Calculated properties

Q: What does r²SCAN+rVV10 with HSE06 band edges give for Pna21 ZnSiN2(010) on Fm-3m Ar(100)?
A: The barrier height for holes going from the film to the substrate is 4.22 eV and the barrier height for electrons going from the substrate to the film is -1.32 eV.

Task: estimate the r²SCAN+rVV10 result for ZrRu(100) [Pm-3m] with a Ni(100) [Fm-3m] overlayer.
Answer: ideal work of separation (W_sep) 4.51 J m-2, smallest cross-interface atomic separation 2.36 angstrom and ΔΦ (film relative to the substrate) 0.883 eV

Task: estimate the r²SCAN+rVV10 result for 1L PdSe2 contacted by VS2.
Answer: unrelaxed W_sep 0.291 J m-2, vertical separation dz at the interface 3.11 angstrom, work function Φ of the contact 5.67 eV and change in vacuum level upon adsorption of the 2D material -0.294 eV

Task: estimate the r²SCAN+rVV10 result for MgAs4(101) [P4_12_12] with an Au(111) [Fm-3m] overlayer.
Answer: smallest cross-interface atomic separation 2.47 angstrom and interface dipole potential step ΔV 0.902 eV

Q: What does r2SCAN give for orthorhombic indium aluminum nitride (InAl2N3) (Cmc2_1)?
A: The ρ is 4.92 g/cm3, the formation energy ΔEcp relative to the most competing phases is 8 meV atom⁻¹ and the cohesive energy (E_coh) is 5.10 eV per atom.

Q: What does r²SCAN+rVV10 give for the TaMoS4 bilayer?
A: The normal stiffness is 82.7 GPa/nm, the interlayer shear force constant per unit area is 23.0 GPa/nm and the interlayer distance between facing atomic planes is 2.98 angstrom.

Q: What does r²SCAN+rVV10 give for bilayer CrAgP2S6?
A: The normal stiffness is 47.4 GPa/nm, the interlayer shear force constant per unit area is 11.9 GPa/nm and the interlayer distance between facing atomic planes is 2.84 angstrom.

Q: What does r²SCAN+rVV10 give for CaCN2(01-12) [R-3m] with a HoAs(100) [Fm-3m] overlayer (remark: this method failed a lab check: work of separation)?
A: The ideal work of separation (W_sep) is 0.671 J m-2.

Q: What does r²SCAN+rVV10 give for P63/m Ca5P3O12F(0001) on R-3m Sr3P2O8(0001)?
A: The ideal work of separation (W_sep) is 1.05 J m-2, the smallest cross-interface atomic separation is 2.32 angstrom and the interface dipole potential step ΔV is 1.29 eV.

Q: What does r²SCAN with HSE06 band edges give for GdSi on AlP(110) (remark: this method failed a lab check: a barrier's change between two contacts on one III–V crystal; this method failed a lab check: a barrier's change between two nitrides or other such compounds on Si or Ge; 4f levels left out)?
A: The ΦBn is 0.677 eV and the ΦBp is 1.58 eV.

Task: estimate the r²SCAN+rVV10 result for MgB7(010) [Imma] with a TiO(201) [C2/m] overlayer (remark: this method failed a lab check: work of separation).
Answer: ideal work of separation (W_sep) 2.61 J m-2

Task: estimate the r²SCAN+rVV10 result for WSi2(110) [I4/mmm] with a V6C5(0001) [P3_112] overlayer.
Answer: ideal work of separation (W_sep) 4.37 J m-2, smallest cross-interface atomic separation 1.93 angstrom and ΔΦ (film relative to the substrate) 1.08 eV

Q: What does r²SCAN+rVV10 give for CuInSe2(101) [I-42d] with a Si3N4(11-20) [P6_3/m] overlayer?
A: The ideal work of separation (W_sep) is 1.68 J m-2, the smallest cross-interface atomic separation is 1.88 angstrom and the interface dipole potential step ΔV is 2.69 eV.

Q: What does r²SCAN+rVV10 give for a bilayer with SnS2 on top of InSe?
A: The interface binding energy is 11.8 meV/Å², the interfacial distance is 3.47 angstrom and the potential step due to the interface dipole is 0.00350 eV.

Q: What does r2SCAN give for orthorhombic intermetallic CaCd2 (Imma)?
A: The shear modulus of elasticity is 16 GPa and the E is 44 GPa.

Q: What does r²SCAN+rVV10 with HSE06 band edges give for SrMg2Sb2(10-11) [P-3m1] on top of CaTiO3(001) [Pnma]?
A: The barrier height for holes going from the film to the substrate is 3.79 eV and the barrier height for electrons going from the substrate to the film is 1.16 eV.